Calculated properties

PBEsol on HSE06 geometries predicts that a copper interstitial defect neighboring a calcium atom occupying an aluminum lattice site in sapphire (aluminium oxide) (charge +2, spin 1, about C1 symmetry, nucleus: Ca with 6 O at 2.05 to 2.33 Å, part of the defect, 3.88 Å from the atom with the most spin) (remark: the isotropic part lacks core polarization) has a ⁴³Ca Fermi contact coupling of -0.12 MHz and an anisotropic ⁴³Ca hyperfine constant b (A∥ = a + 2b) of -0.45 MHz.
DD-PBE0 on HSE06 geometries gives Ca on Al's site next to Zr on Al's site in wurtzite AlN [P63mc] (charge +1, spin 1/2, about C1 symmetry, nucleus: Ca with 5 N at 2.16 to 2.76 Å, part of the defect, 2.19 Å from the atom with the most spin) (remark: the isotropic part lacks core polarization) a ⁴³Ca Fermi contact coupling of -17.8 MHz and an anisotropic ⁴³Ca hyperfine constant b (A∥ = a + 2b) of -8.93 MHz.
PBEsol on HSE06 geometries predicts that a germanium atom occupying a gallium lattice site neighboring a calcium atom occupying a gallium lattice site in gallium(III) nitride (charge +1, spin 1/2, about C1 symmetry, nucleus: Ca with 4 N at 2.19 to 2.27 Å, part of the defect, 2.25 Å from the atom with the most spin) (remark: the isotropic part lacks core polarization) has a ⁴³Ca Fermi contact coupling of 3.22 MHz and an anisotropic ⁴³Ca hyperfine constant b (A∥ = a + 2b) of -4.90 MHz.